Simulation summary

| Formula | Symmetry | System | Method | Mean outward relaxation of the nearest neighbours around the defect [angstrom] | Greatest distance moved by any host atom [angstrom] |
|---|---|---|---|---|---|
| tetragonal ZrAuGa2 | P4/mmm, No. 123 | neutral vacant Au site, 32 atoms/cell | DFT-r2SCAN | -0.046 | 0.066 |
| Mg3Pd12Ga | P4/mmm | neutral Pd vacancy (site 4 of 5), 32-atom cell | DFT-r2SCAN | -0.037 | 0.077 |
| MnNiZn6 | P4/mmm | neutral Zn vacancy (site 2 of 2), 32-atom cell | DFT-r2SCAN | -0.035 | 0.186 |
| Al6AsSb5 | Cm | neutral Sb-on-Al antisite (site 3 of 6), 48-atom cell | DFT-HSE06 | 0.257 | 0.330 |
| trigonal InAlAsSb | P3m1, No. 156 | neutral In-on-As antisite, 36 atoms/cell | DFT-r2SCAN | 0.129 | 0.272 |
| trigonal HfMoGe | P31m, No. 157 | neutral vacant Ge site (next to 3 Hf and 6 Mo), 27 atoms/cell | DFT-r2SCAN | -0.194 | 0.891 |
| Al7P6As | Imm2 | neutral Al-on-P antisite (site 2 of 3), 28-atom cell | DFT-PBEsol | 0.174 | 0.219 |
| monoclinic VIrO5 | C2/c, No. 15 | neutral vacant O site (site 2 of 3), 28 atoms/cell | DFT-r2SCAN | -0.259 | 0.515 |
| rhombohedral MgZnGa4O8 | R3m, No. 160 | neutral vacant O site (next to 3 Ga and 1 Mg), 28 atoms/cell | DFT-HSE06 | -0.008 | 0.243 |
| monoclinic GaAl3N4 | Cc, No. 9 | neutral vacant Al site (site 2 of 3), 32 atoms/cell | DFT-r2SCAN | 0.226 | 0.271 |
| tetragonal MnRhAsO | P4/nmm, No. 129 | neutral vacant Mn site, 32 atoms/cell | DFT-r2SCAN | 0.150 | 0.201 |
| trigonal Zr3TiAs4 | P3m1, No. 156 | neutral vacant Ti site, 32 atoms/cell | DFT-r2SCAN | -0.036 | 0.089 |
| monoclinic SrAg7Zn5 | C2, No. 5 | neutral vacant Ag site (next to 7 Ag, 1 Sr and 6 Zn), 26 atoms/cell | DFT-r2SCAN | -0.022 | 0.141 |
| tetragonal La2SnGe2 | P4/mbm, No. 127 | neutral La-on-Sn antisite, 30 atoms/cell | DFT-r2SCAN | -0.097 | 0.177 |
| Tl6SI4 | P4/mnc | neutral I vacancy, 44-atom cell | DFT-r2SCAN | -0.110 | 0.167 |
| Sc2Fe3Ir | R-3m | neutral Fe-on-Sc antisite, 24-atom cell | DFT-r2SCAN | -0.032 | 0.084 |